Y$_4$LaSe$_5$ (R$\bar{3}$m) | PET-OMAD-S (machine-learned potential) | formation energy from the elements -1.86 eV per atom
Ga4AlN2AsP2 (Pm) | r²SCAN | formation energy from the elements -0.35 eV per atom
ordered Zr$_{0.5}$Ti$_{0.5}$V$_2$Ge$_2$ (P4/m) | LDA (remark: doubtful: it includes the strain energy of another functional's geometry) | formation energy from the elements -0.42 eV per atom
SnTi$_2$NbS$_8$ (C2), ultrathin sheet, 1 layer | rev-vdW-DF2 (remark: doubtful: it includes the strain energy of another functional's geometry) | formation energy from the elements -1.02 eV per atom